Computed values

r²SCAN+D3(BJ) predicts that Mg5Y [P4/mmm] has a ΔHf of -0.05 eV per atom.
MS-PBEl gives FrLiPo [P4/nmm] a computed largest energy gap near the Fermi level of 1.568 eV and a computed occupied-unoccupied gap of 1.568 eV.
r²SCAN gives P_V in paramontroseite VO2 (1-in-8 replacement) a DOS near EF (about ±0.4 eV) of 0.344 states/eV per atom, a DOS spin polarization near EF of 99.95 %, a total spin moment per cell of 8 μB and a largest single-site spin moment (m_max) of 1.048 μB.
GGA-PBEsol predicts that Pd2Cu7 [P-31m] has a cell volume per atom of 12.2 Å³/atom.
MACE-MPA-0 (machine-learned potential) predicts that La3Y2Bi4Sb [Imm2] has a compression modulus of 48 GPa.
MS1 gives Hf2WTiO8 [Imm2] a computed VBM–CBM gap of 0.00 eV.
MACE-MPA-0 (machine-learned potential) gives Sc3Te4 [C2/m] a cell volume per atom of 28.7 Å³/atom.
r²SCAN gives GaGeO3 [P-31m] a ΔHf of -1.85 eV per atom.
r²SCAN gives I substituting for Te in Sr4BiTe3 [Pm-3m] (1 in 12) a substitutional energy of -1.02 eV.
r²SCAN predicts that O_i^{0} in InTaO4 [Pnc2] (24-site supercell) has a maximum host-atom displacement of 0.594 Å.
DFT-LDA predicts that a free-standing 2D crystal of YSI [Pmmn] (1L) has an electron band mass of 0.53 m0.
r²SCAN+SOC predicts that UIr3(111) surface [Pm-3m] (film 9.2 angstroms in thickness) (remark: doubtful: it includes the strain energy of another functional's geometry) has a surface energy γ of 2.24 J/m2.